Simulation summary

Calculations on ZrTiV2S8 (C2/m) with r²SCAN+D3(BJ) (remark: doubtful: the cell and its end members may not have kept one structure) yield a mixing energy relative to TiVS4 and ZrVS4 in the P2/m structure of 8.139 meV per atom.